At the DFT (PBEsol) level, orthorhombic ordered Si₀.₅Ge₀.₂₅Sn₀.₂₅ [Pmm2] shows an electronic DOS in a window of about ±0.2 eV centered on the Fermi energy of 0.133 states/eV per atom.

According to DFT (PBEsol), hexagonal ordered FeS₀.₅Se₀.₅ [P6̄m2] has a softest optical mode frequency at q = 0 (negative if unstable) of 117.8 1/cm.

At the revPBE level, rhombohedral ordered Mg₀.₅Zn₀.₅GeO₃ [R3] (remark: doubtful: it includes the strain energy of another functional's geometry) shows an E_form of -1.63 eV per atom.

At the WC level, PdNi3Si4 [Pm] (+2.4% uniaxial strain along [001], other dimensions held) shows an electronic DOS in a window of about ±0.2 eV centered on the Fermi energy of 0.288 states/eV per atom.